tetragonal Sr5As2OS(001) in P4/mmm, No. 123 (Sr termination above As, from the bulk band edges) was studied in hybrid DFT (HSE06), where its conduction band minimum below the vacuum level equals 1.53 eV.